First-principles data

[TASK on r2SCAN geometries] 1.5×10²¹ cm⁻³ In-doped Si3Ge (P-4m2 host, Ge-site dopant fraction 12.5%), neutral dopants arranged periodically in an ordered alloy, fixed undoped r2SCAN cell, without spin-orbit interaction (remark: the same calculation in HSE06 missed its lab check; the mass is rough, as the band is strongly mixed): free-hole optical mass m_opt = 0.351 m0, unscreened plasma energy ħω_p = 2.43 eV
[HSE06 on r2SCAN geometries] B-doped SiGe (F-43m, 6.25% of Si sites substituted, 1.5×10²¹ cm⁻³), neutral dopants arranged periodically in an ordered alloy, fixed undoped r2SCAN cell, without spin-orbit interaction (remark: this method missed its lab check): free-hole optical mass m_opt = 0.348 m0, unscreened plasma energy ħω_p = 2.41 eV
[HSE06 on r2SCAN geometries] Al-doped SiGe (F-43m, 8.7×10²⁰ cm⁻³, 3.7% of Ge sites substituted), neutral dopants arranged periodically in an ordered alloy, fixed undoped r2SCAN cell, without spin-orbit interaction (remark: this method missed its lab check): free-hole optical mass m_opt = 0.331 m0, unscreened plasma energy ħω_p = 1.90 eV
[LAK on r2SCAN geometries] Ge-doped InP (F-43m, 6.25% of P sites substituted, 1.2×10²¹ cm⁻³), neutral dopants in a periodic supercell, lattice constants fixed at the undoped r2SCAN+rVV10 values, without SOC (remark: the same calculation in HSE06 missed its lab check; the mass is rough, as the band is strongly mixed): free-hole optical mass m_opt = 0.560 m0, unscreened plasma energy ħω_p = 1.74 eV